Simulation summary

We ran PBEsol on HSE06 geometries on the model's 24 O atoms bonded to four Ga in the β-Ga2O3 in a stack of β-Ga$_{2}$O$_{3}$(001) capped with amorphous SiO$_{2}$ (remark: atoms' shifts narrowly missed their lab check; one small model of the interface) and found that its mean initial-state O 1s binding-energy shift (relative to the mean line inside the β-Ga2O3) is 0.32 eV, its lowest initial-state O 1s binding-energy shift (relative to the mean line inside the β-Ga2O3) is -0.23 eV and its highest initial-state O 1s binding-energy shift (relative to the mean line inside the β-Ga2O3) is 0.89 eV.